DFT results

Within r2SCAN ΔSCF on r2SCAN+rVV10 geometries, a Cl atom (bonded to Al of the surface) of reacted SiMe3Cl (split into C3H9Si (on F) and Cl (on Al)) on AlN(0001) with a 3:4 ratio of adsorbed F to top-layer Al (1.00 nm⁻² coverage) (remark: not checked against measurements; the slab has an unscreened polarization field; other products may be lower) is found to have a Cl 2p3/2 binding energy shift relative to Cl bonded to Si in gas-phase trimethylchlorosilane of -0.62 eV, an initial-state part of the Cl 2p3/2 shift (relative to Cl bonded to Si in gaseous SiMe3Cl) of 0.78 eV and a final-state (screening) part of the Cl 2p3/2 shift (relative to Cl bonded to Si in gaseous SiMe3Cl) of -1.40 eV.